PBEsol on r2SCAN+rVV10 geometries gives a vacuum-separated HfO2 (100) slab containing 6 cation planes and constructed from the non-centrosymmetric orthorhombic structure (space group Pca2_1) (polar axis along c, 1×2 supercell, clean surfaces, 1 Mg substituting for Hf in the second cation layer, 1 O vacancy, both per 51 Å² supercell) (remark: not checked against measurements) a solution energy (taking up rock-salt MgO and giving off monoclinic HfO2) of 0.775 eV per Mg and a change on doping in the vacuum-level step (face near the dopants minus far face) of 0.17 eV.